Crystal  Symmetry  System  Method  Remark  Result
SrPbF₂I₂  R3̄m, No. 166  -  PET-MAD-S 1.6+D3(BJ) (machine-learned potential)  -  Hill shear modulus 7.64 GPa; isotropic Young's modulus in the Voigt–Reuss–Hill (VRH) scheme 20.45 GPa; elastic constant C11 56.97 GPa; elastic constant C12 17.98 GPa; elastic constant C13 8.61 GPa; elastic constant C33 25.11 GPa
SnTi₂Pb₃O₉  Cm, No. 8  under +1.5% shear between [001] and [010]  DFT-r2SCAN  -  average electron effective mass 1.48 m₀
Nb₂WZrHfN₅  Imm2, No. 44  -  PW91  doubtful: it includes the strain energy of another functional's geometry  formation enthalpy -1.11 eV/atom
Al₄InSb₅  Cm, No. 8  -  DFT-r2SCAN  -  D_calc 4.517 g/cm3; mean distance to the closest neighbouring atom 2.688 Å; lattice parameter along the a axis 14.66 Å; cell length b 4.421 Å; c lattice constant 10.83 Å; interaxial angle β in the conventional cell 119.4 degrees